DFT results

| Crystal | Space group | Theory | Remark | Highest phonon wavenumber at q = 0 (without LO–TO splitting) [cm-1] |
|---|---|---|---|---|
| orthorhombic CdZnLa2 | Pmm2 | PET-MAD-S 1.6 (machine-learned potential) | without LO-TO splitting | 126 |